orthorhombic FeGaN2 (space group Pna21); DFT (r2SCAN); density 5.60 g/cm³; energy above the convex hull of competing phases 62 meV per atom; cohesive energy E_c 4.61 eV/atom
rhombohedral InS (space group R-3m); DFT (r2SCAN); density 5.13 g/cm³; energy above the convex hull of competing phases 107 meV per atom; cohesive energy E_c 3.28 eV/atom; vs measured: InS (orthorhombic, Pnnm): density = 5.2 g/cm³ (298 K)
monoclinic KAsS2 (space group C2/c); r2SCAN+rVV10; density 2.67 g/cm³; energy above the convex hull of competing phases 47 meV per atom; cohesive energy E_c 3.27 eV/atom
orthorhombic Ti3Nb2B2 (space group Cmmm); DFT (r2SCAN); density 6.09 g/cm³; energy above the convex hull of competing phases 85 meV per atom; cohesive energy E_c 6.04 eV/atom; total density of states (TDOS) at E_F 0.99 per eV per atom
orthorhombic K2(NO3)(N3) (space group Pmc21); r2SCAN+rVV10; density 2.28 g/cm³; energy above the convex hull of competing phases 76 meV per atom; cohesive energy E_c 4.00 eV/atom
4H-GaN; DFT (r2SCAN); density 6.11 g/cm³; energy above the convex hull of competing phases -642 meV per atom; cohesive energy E_c 4.46 eV/atom; vs measured: GaN (wurtzite, P63mc): density = 6.15 g/cm³ (300 K), cohesive energy = 4.53 eV per atom
Zn2Ni3O8 (space group C2/m); r2SCAN+U; density 5.73 g/cm³; energy above the convex hull of competing phases 81 meV per atom
SmAc3Be4O10 (space group P1); DFT (r2SCAN); density 7.97 g/cm³; energy above the convex hull of competing phases 21 meV per atom
orthorhombic GaO (space group Aea2); DFT (r2SCAN); density 4.90 g/cm³; energy above the convex hull of competing phases 8 meV per atom; cohesive energy E_c 4.60 eV/atom
orthorhombic Sb2Se5 (space group Ama2); r2SCAN+rVV10; density 4.98 g/cm³; energy above the convex hull of competing phases 58 meV per atom; cohesive energy E_c 2.88 eV/atom
tetragonal Sr3Fe2O5Cl2 (space group I4/mmm); r2SCAN+U; density 4.67 g/cm³; energy above the convex hull of competing phases -18 meV per atom
cubic BaSbO3 (space group Fm-3m); DFT (r2SCAN); density 6.68 g/cm³; energy above the convex hull of competing phases 70 meV per atom; cohesive energy E_c 4.82 eV/atom
hexagonal GdFe3Al2 (space group P6/mmm); DFT (r2SCAN); density 6.61 g/cm³; energy above the convex hull of competing phases 60 meV per atom; cohesive energy E_c 4.43 eV/atom; total density of states (TDOS) at E_F 0.45 per eV per atom
NaCl-type MnN; DFT (r2SCAN); density 6.23 g/cm³; energy above the convex hull of competing phases -97 meV per atom; cohesive energy E_c 4.60 eV/atom; total density of states (TDOS) at E_F 0.30 per eV per atom
tetragonal Nb2MoSe (space group P4mm); DFT (r2SCAN); density 8.05 g/cm³; energy above the convex hull of competing phases 77 meV per atom; cohesive energy E_c 5.70 eV/atom; total density of states (TDOS) at E_F 0.68 per eV per atom
tetragonal Ca3Al2TiSn2O12 (space group I41/acd); DFT (r2SCAN); density 4.42 g/cm³; energy above the convex hull of competing phases -2 meV per atom; cohesive energy E_c 5.89 eV/atom
rhombohedral Ca2Pt9In2Ga6 (space group R-3m); DFT (r2SCAN); density 12.50 g/cm³; cohesive energy E_c 4.83 eV/atom; total density of states (TDOS) at E_F 0.321 per eV per atom
rhombohedral YMgAgPo3 (space group R3m); DFT (r2SCAN); density 6.65 g/cm³; energy above the convex hull of competing phases 50 meV per atom; cohesive energy E_c 3.33 eV/atom
cubic Li3TaTe4 (space group P-43m); DFT (r2SCAN); density 4.04 g/cm³; energy above the convex hull of competing phases 37 meV per atom; cohesive energy E_c 3.52 eV/atom
orthorhombic Mn2Co4GeSi (space group Amm2); DFT (r2SCAN); density 8.22 g/cm³; energy above the convex hull of competing phases 61 meV per atom; cohesive energy E_c 4.54 eV/atom; total density of states (TDOS) at E_F 0.31 per eV per atom
orthorhombic Bi6Ti3O14Te (space group Pnc2); DFT (r2SCAN); density 8.36 g/cm³; energy above the convex hull of competing phases 7 meV per atom; cohesive energy E_c 4.91 eV/atom
Hf2CN (space group P4/mmm); DFT (r2SCAN); density 13.22 g/cm³; energy above the convex hull of competing phases 12 meV per atom; cohesive energy E_c 7.84 eV/atom; total density of states (TDOS) at E_F 0.21 per eV per atom
rhombohedral Sc2PbC (space group R-3m); DFT (PBEsol); density 7.00 g/cm³; energy above the convex hull of competing phases 7 meV per atom; total density of states (TDOS) at E_F 0.48 per eV per atom
tetragonal YTaIr2Sb2 (space group I-42d); DFT (r2SCAN); density 11.61 g/cm³; energy above the convex hull of competing phases 7 meV per atom; cohesive energy E_c 6.12 eV/atom
tetragonal Au4Hg3Zn (space group P4/mmm); DFT (r2SCAN); density 16.22 g/cm³; energy above the convex hull of competing phases 94 meV per atom; cohesive energy E_c 2.06 eV/atom; total density of states (TDOS) at E_F 0.27 per eV per atom
monoclinic Hg2PoSe (space group P2/m); r2SCAN+rVV10; density 9.06 g/cm³; energy above the convex hull of competing phases 35 meV per atom; cohesive energy E_c 1.77 eV/atom
sulvanite Cu3VS4 (space group P-43m); r2SCAN+rVV10; density 4.04 g/cm³; energy above the convex hull of competing phases -98 meV per atom; cohesive energy E_c 4.40 eV/atom; vs measured: density = 4 g/cm³ (sulvanite)
monoclinic BiTe2 (space group C2/m); r2SCAN+rVV10; density 7.74 g/cm³; energy above the convex hull of competing phases 160 meV per atom; cohesive energy E_c 2.58 eV/atom; total density of states (TDOS) at E_F 0.538 per eV per atom
tetragonal SrCuAsF (space group P4/nmm); r2SCAN+rVV10; density 5.71 g/cm³; energy above the convex hull of competing phases 12 meV per atom; cohesive energy E_c 4.48 eV/atom; total density of states (TDOS) at E_F 0.35 per eV per atom
ScCuGe (space group P-62m); DFT (r2SCAN); density 6.23 g/cm³; energy above the convex hull of competing phases -62 meV per atom; cohesive energy E_c 4.64 eV/atom; total density of states (TDOS) at E_F 0.15 per eV per atom
Li3GeSb3Te7 (space group R3); DFT (r2SCAN); density 5.52 g/cm³; energy above the convex hull of competing phases 25 meV per atom; cohesive energy E_c 2.73 eV/atom
rhombohedral Fe7Ga5Al19 (space group R3); DFT (r2SCAN); density 4.82 g/cm³; energy above the convex hull of competing phases 22 meV per atom; cohesive energy E_c 3.89 eV/atom